Computed values

Ag3Cu3Sn2 (No. 38), +1% (010) biaxial strain
functional: GGA-PBE
a: 4.574 Å
unit cell dimension b: 5.816 Å
lattice constant c: 10.43 Å
mass density: 8.997 g/cm³
average nearest-neighbor distance: 2.763 Å
shortest Cu nearest-neighbour distance: 2.640 Å